First-principles data

According to DFT-LDA, ordered Mg0.75Cd0.25S0.75Se0.25 [No. 8] has a ΔH_f of -1.18 eV atom⁻¹. According to r²SCAN, Ca8N2P2TeSe [Amm2] has a ΔH_f of -1.47 eV atom⁻¹. At the DFT-LDA level, V4Mo2N3 [C2] shows a ΔH_f of -1.04 eV atom⁻¹. At the GGA-PBEsol level, Hf3SnO8 [P-43m] shows a ΔH_f of -3.06 eV atom⁻¹. According to GGA-PBEsol, Ca2Sb [No. 129] has a ΔH_f of -0.82 eV atom⁻¹. According to r²SCAN, La3YB4S12 [No. 6] has a ΔH_f of -1.34 eV atom⁻¹. According to PBEsol+D3(BJ), Mg2SnGe2O8 [No. 12] (remark: doubtful: it includes the strain energy of another functional's geometry) has a ΔH_f of -2.14 eV atom⁻¹. At the GGA-PBEsol level, RbNaZnO2 [No. 15] shows a ΔH_f of -1.37 eV atom⁻¹.